Computed values

A Si atom (bonded to 4 O) of intact adsorbed Si(OEt)4 on fluorinated monoclinic HfO2(-111), with 18.3 F per nm² (coverage 0.76 per nm²) was studied in r2SCAN ΔSCF on r2SCAN+rVV10 geometries (remark: not checked against measurements; the surface is metastable, as it has a lower form; a bond of the surface opens), where its core-level Si 2p3/2 binding-energy shift (relative to Si bonded to 4 O in gaseous Si(OEt)4) equals 2.21 eV, its initial-state part of the Si 2p3/2 shift (relative to Si bonded to 4 O in gaseous Si(OEt)4) equals 3.02 eV and its final-state (screening) part of the Si 2p3/2 shift (relative to Si bonded to 4 O in gaseous Si(OEt)4) equals -0.81 eV. A Zn atom (bonded to 4 O; 3.91 Å from the defect) at an O vacancy (charge 0; the missing O was bonded to 3 In and 1 Zn; nearest metals In at 2.0 Å, In at 2.1 Å, Zn at 2.5 Å, In at 2.7 Å and Zn at 2.9 Å) in a-In–Ga–Zn–O with cation ratio In:Ga:Zn = 3:1:1 was studied in r²SCAN (remark: not checked against measurements; a learned potential made the glass; it may ionize in a larger cell; with the core hole its sign may differ), where its initial-state Zn 1s core-level binding energy shift relative to the Zn average in the defect-free film equals -0.13 eV and its defect-induced initial-state shift in the Zn 1s binding energy of the same atom equals -0.14 eV. Within r²SCAN, silver atom replacing nickel at the Σ3 [1-10](111) symmetric tilt grain boundary in NiAl of CsCl type (Ni substitutional site, 1.2 Å off the boundary plane, 1 solute/0.57 nm²) (remark: not checked against measurements) is found to have an energy change on moving the solute from a substitutional site in bulk NiAl to the segregation site of -0.32 eV. Within r²SCAN, an O atom (bonded to 2 Ga and 1 Zn; 3.83 Å from the defect) at interstitial H (charge +1; as a hydroxyl; nearest metals Ga at 2.4 Å, Zn at 2.5 Å, Ga at 2.5 Å, Ga at 2.6 Å and Zn at 3.3 Å) in amorphous Ga-Zn oxide (Ga:Zn = 2:1) (remark: such values missed their lab check; a learned potential made the glass) is found to have a nuclear quadrupole coupling constant C_Q of ¹⁷O of 5.22 MHz and an asymmetry parameter η of the electric field gradient tensor of 0.77.